compound & system & theory & remark & result \\
\hline
bare anatase TiO2(101) & Hf atom (in C6H18HfN3; bonded to 3 N, and to 3 O of the surface) of the adsorbed product of the step Hf(NMe2)4 → Hf(NMe2)3* + NMe2*, coverage 0.86 per nm² & r²SCAN ΔSCF on r²SCAN+rVV10 geometries & its lab check passed, but had no case like this; its calibration, in a metal, may not carry over; the product may have lower forms; less sure for a transition metal in a compound & E_B(Hf 4f7/2) (adsorbate-free surface E_vac = 0, calibrated to one experimental line) 21.75 eV \\
fcc niobium dihydride & - & r²SCAN + Boltzmann transport with electron-phonon scattering & this method missed its lab check on Hall coefficients for a constant mean free path & ordinary R_H at 295 K (low-field limit, negative if electron-like) -1.97 ×10⁻¹⁰ m³/C; phonon-limited μ_H(295 K) 15 cm² V⁻¹ s⁻¹ \\
amorphous In-Ga-O with In:Ga = 1:1 & O atom (neighbours Ga at 1.87 Å (which has 4 O), Ga at 1.94 Å (5 O), In at 2.23 Å (7 O), In at 2.29 Å (6 O)), defect-free, quenched sample 4 & r2SCAN meta-GGA & not checked against measurements; a learned potential made the glass & initial-state O 1s core-level shift (CLS) from the mean O binding energy in the defect-free film 0.99 eV \\
a-SiO2 (4.1 OH/nm²) & butylamine adsorbed, 1.45 nm² cell, gas at 10 Pa & transition-state theory on r²SCAN+rVV10 & not checked against measurements; one patch of a glass that a learned potential made; the slab has a lower form & log10 of the equilibrium fractional coverage by the intact molecule at 250 °C, ignoring reactions -1.8 \\
wurtzite gallium nitride & Si atom occupying a Ga lattice site, charge +1, no free-carrier scattering, 1e20 defects/cm³, averaged over directions & r²SCAN + T-matrix and Boltzmann transport & this method missed its lab check on dopants that give free carriers; the defect's scattering is probably a little low & loss of lattice thermal conductivity (LTC) at 300 K 33 %; increase in thermal resistivity at 300 K 2.0 m K/kW \\
the reaction CH3NCH2* → CH3N* + CH2* on Ni/Si-terminated NiSi(111) & - & optB88-vdW//rev-vdW-DF2 & not checked against measurements & reaction energy relative to isolated adsorbed species, without coadsorbate interactions -0.30 eV \\
gas-phase reaction [GaH2Br]2 → 2 GaH2Br & - & r²SCAN-D4//PBE0-D3(BJ) & not checked against measurements & reaction enthalpy for dissociation at 298 K 105.1 kJ mol⁻¹ \\
a 3-atom Ru cluster on Si(100)-(2×1), with one F on each dimer atom & lowest form found, including any reaction with the surface & DFT (PBEsol) & the same calculation in r2SCAN+rVV10 missed its lab check; an atom lies within the surface; it reacts with the surface, and a lower structure may well be missing & cluster binding energy per atom vs. separated adatoms on the surface (positive = bound) 0.59 eV; formation energy per atom with respect to bulk metal 0.80 eV; energy released per atom on forming the adsorbed cluster from free gas-phase atoms (positive if exothermic) 6.97 eV \\
vacuum-separated HfO2 (010) slab containing 6 cation layers and constructed from the monoclinic structure (space group P21/c) & with 4 H2O taken up on each face per 26 Å² cell & HSE06 on r²SCAN+rVV10 geometries & not checked against measurements & total energy referenced to the bulk monoclinic (P21/c) crystal and isolated H2O molecules at T = 0 K -220.4 meV per cation \\
Mo(110)-(2×1)-O (0.5 ML, threefold hollow sites) after adsorption of 7.2 Cl atoms/nm² & removal of one surface atom as MoOCl4(g), 1.12 nm² cell & RPBE//r²SCAN+rVV10 & not checked against measurements; a rebuilt layer, which a real surface needn't reach; an upper bound & ΔE_rem (minimum over sites found, any ligands supplied by the surface) 1.41 eV \\
free pair of neutral strontium atoms & lowest electronic state found, spin-unrestricted & scalar-relativistic ωB97M-V & unlike r2SCAN's & net unpaired electron count at an internuclear distance of 0.3 Å 2; net unpaired electron count at an internuclear distance of 1.1 Å 0.00; net unpaired electron count at an internuclear distance of 1.2 Å 2; net unpaired electron count at an internuclear distance of 1.3 Å 2; net unpaired electron count at an internuclear distance of 1.4 Å 2; net unpaired electron count at an internuclear distance of 3 Å 2 \\
perovskite SrTiO3 with 1 Hf for Ti in 4 formula units & (110) film clamped to the lattice of SrRuO3, space group P1, pseudocubic axes a ≤ b & r²SCAN+rVV10 & this method missed its lab check; for one orientation of the dopants; the cell is polar, so this may be a frozen ferroelectric's response; r2SCAN+rVV10 missed a lab check of how strain shifts anatase's soft mode; omits the quantum motion that keeps real SrTiO3 non-polar & frequency of the soft mode polarized along a 93 cm^-1; frequency of the soft mode polarized along b 40 cm^-1; soft phonon frequency for polarization along c 125 cm^-1; soft-mode fraction of the ionic dielectric constant along a 0.25; ratio of the soft-mode dielectric strength to the ionic permittivity along b 0.20; proportion of the ionic dielectric response along c arising from the soft phonon 0.35 \\
the reaction cyclo[CCCH2CH2CH(O)CHCH2CH2]* → cyclo[CCCH2CH2CCH(O)CH2CH2]* + H* on Ir(211) & - & RPBE//rev-vdW-DF2 & - & activation barrier relative to the adsorbed reactant 1.34 eV \\
Si occupying one C site near the interface between (11-20)-oriented 4H-SiC and its SiO2 overlayer & 0.3 Å into the 4H-SiC from interface 2, at a site bonded to 1 O + 3 Si & HSE06 hybrid DFT & one site in one model; its depth differs with its charge & net magnetic moment (spin only) in charge state +2 0.00 Bohr magnetons; d_min of the Si atom (bond to O, q = +2) 1.589 Å; IAO charge on the silicon atom (q = +2) 1.46 e \\
amorphous Al2O3 with 7.2 OH per nm² & reaction O-H* + Mo(NtBu)2(NMe2)2 → O-Mo(NtBu)2(NMe2)* + HNMe2 (Mo(NtBu)2(NMe2)2 = bis(tert-butylimido)bis(dimethylamido)molybdenum) at a full inhibitor layer of ethanol (bound by EtOH + OH* → C2H5O* + H2O; 5.4 per nm²), 1.11 nm² cell & rev-vdW-DF2//r²SCAN+rVV10 & not checked against measurements; a surface atom is drawn up, over an unknown barrier; one patch of a glass that a learned potential made; the separated products may be too high; the slab has a lower form & ΔE_rxn (separated reactants → separated products) 1.29 eV \\
strontium substituting for aluminum at the 180-degree domain wall on (10-10) in wurtzite AlN & the zigzag inversion boundary IDB*, charge -1, one defect per 93 Å² of wall, wall moving held flat & r²SCAN+rVV10 & not checked against measurements & activation energy for motion of an equal area of pristine domain wall 3.109 eV \\